DFT results

| Formula | Space group | Case | Method | Remark | Result | lab value |
|---|---|---|---|---|---|---|
| CuAgMg₂Sb₂ | R3m, rhombohedral | neutral interstitial Li atom, 24-atom supercell, elemental reference states | DFT-PBE | - | energy of formation -0.10 eV | - |
| B2 FeCo | Pm3̄m, cubic | Ru at the Co position, x_Ru = 12.5% | DFT-PBE | - | DOS near EF (about ±0.4 eV) 0.755 states/eV per atom; spin polarization near the Fermi level -42.69 %; total spin magnetic moment of the cell 35.63 μ_B; highest spin magnetic moment among all atomic sites 2.815 μ_B | - |
| PtGe₂ | Pnnm, orthorhombic | (001) slab, 7.3 Å thin film | DFT-r2SCAN | - | average nearest-neighbor distance 2.460 Å; film thickness (nucleus to nucleus) 5.729 Å; shortest interatomic contact 2.426 Å | - |
| SnZnSb₂ | R3m, rhombohedral | - | DFT (LDA) | - | ΔHf 0.10 eV/atom | - |
| trigonal Te | P3₁21, trigonal | neutral interstitial O atom, 27-atom supercell, elemental reference states | r²SCAN+D4 | doubtful: it includes the strain energy of another functional's geometry | energy of formation -0.57 eV | - |
| Li4NF | I41/a | (001) surface, 7.4 Å film | DFT-PBE | - | valence band maximum below the vacuum level 2.44 eV | - |
| BiSbSe₃ | R3m, rhombohedral | two-dimensional structure, 3 ML | PBE+D3(BJ) | doubtful | valence band maximum below the vacuum level 5.24 eV | - |
| wurtzite InN | P63mc | (10-10) surface, 15.3 Å film | DFT-PBEsol | - | electron affinity (EA) 5.04 eV | InN (P63mc): electron affinity 5.8 eV |
| ZnMg₇O₈ | P2/m, monoclinic | F at the O position (site 4 of 4), 1 in every 16 substituted | SevenNet-0 (machine-learned potential) | - | energy of substitution 1.49 eV | - |
| 4H-SiC | P6₃mc, hexagonal | (101̄0) slab, H-terminated 10.7 Å slab | HSE06@PBE | - | calculated Eg 3.57 eV | bulk SiC (4H, P63mc): band gap 3.3 eV |
| In5Ga3N8 | P-4 | neutral In vacancy (site 4 of 4), 32-atom cell | DFT-PBE | - | total spin magnetic moment of the cell 3.001 μ_B; highest spin magnetic moment among all atomic sites 0.449 μ_B | - |
| SnCuAg₂ | P2₁/m, monoclinic | (010) slab, 9.1 Å thin film | rev-vdW-DF2 | - | DOS near EF (about ±0.2 eV) 0.256 states/eV per atom | - |